Calculated properties

* fluorinated monoclinic HfO$_2$(001) with 7.6 × 10¹⁴ bridging F atoms/cm², surface Hf atom (bonded to 4 O and 2 F, and to S of the adsorbate; 1.0 Å below the adsorbate-free surface's top heavy atom) beside intact adsorbed EtSH, areal coverage of 0.95 per square nanometer: PBEsol ΔSCF on r2SCAN+rVV10 geometries (remark: its lab check passed, but had no case like this; one of several forms of this termination; the surface is metastable, as it has a lower form; less sure for a transition metal in a compound) core-level Hf 4f7/2 binding-energy shift (relative to the substrate's own line) -0.02 eV